Formula	Symmetry	Theory	Cell volume per atom [A^3/atom]
GdInI6	C2	r²SCAN+rVV10	41.3